DFT results

Li₃YMn₂Zr₂N₆ (Cm, no. 8) / r²SCAN / net magnetic moment: 0.00 μB per atom
FeRu₂ (Cmcm, no. 63) / r²SCAN / net magnetic moment: 0.00 μB per atom
RbNiO2 (I-42d) / r2SCAN+U / net magnetic moment: 0.00 μB per atom
Mn₄Rh₂GaSi (P4̄m2, no. 115) / r²SCAN / net magnetic moment: 0.12 μB per atom
LaCo₄B (P6/mmm, no. 191) / r²SCAN / net magnetic moment: 0.71 μB per atom [measured: saturation moment per atom 0.533 μB (CeCo4B type)]
Mo₇Si₃ (P1, no. 1) / r²SCAN / net magnetic moment: 0.00 μB per atom
Sr₂RuO₅ (P4/mcc, no. 124) / r²SCAN / net magnetic moment: 0.00 μB per atom
Fe₄S₃ (R3c, no. 161) / r2SCAN+rVV10 / net magnetic moment: 0.00 μB per atom
MnGa (Pmma, no. 51) / r²SCAN / net magnetic moment: 0.00 μB per atom
Mg₃Mn₂N₄ (I4/mmm, no. 139) / r²SCAN / net magnetic moment: 0.00 μB per atom
VFe₄Si₂ (P4₂/mnm, no. 136) / r²SCAN / net magnetic moment: 1.30 μB per atom
Fe5AlGeSi3 (R3m) / r²SCAN / net magnetic moment: 0.00 μB per atom
ErCoGe (P4/nmm, no. 129) / r²SCAN (remark: 4f moments left out) / net magnetic moment: 0.00 μB per atom
Ba₂GeO₃ (P2₁/c, no. 14) / r²SCAN / net magnetic moment: 0.00 μB per atom
Sr₂RuNbO₆ (P6̄2c, no. 190) / r²SCAN / net magnetic moment: 0.00 μB per atom
Ba₃Zn₃Bi₄ (R3̄m, no. 166) / r²SCAN / net magnetic moment: 0.00 μB per atom